DFT results

Within PBEsol, chalcopyrite MgSiN2 (I-42d) (at 5 GPa) is found to have a cell volume per atom of 10.3 Å^3/atom.